DFT results

1. 3C-SiC (space group F-43m), Pt on Si's site, charge +1, 1 unpaired electron, no free-carrier scattering: r2SCAN + T-matrix and Boltzmann transport (remark: this method missed its lab check on dopants that give free carriers; the defect's scattering is probably a little low; leaves out scattering by the defect's spin or reorientation; rough, as its electronic state depends on the k-points; sensitive to a small gap between the defect's levels) lattice thermal conductivity at 300 K (1e17 defects/cm³) 479 W/(m K), lattice thermal conductivity at 300 K (1e18 defects/cm³) 398 W/(m K), lattice thermal conductivity at 300 K (1e19 defects/cm³) 249 W/(m K), lattice thermal conductivity at 300 K (1e20 defects/cm³) 89.2 W/(m K), lattice thermal conductivity at 300 K (1e21 defects/cm³) 17.5 W/(m K)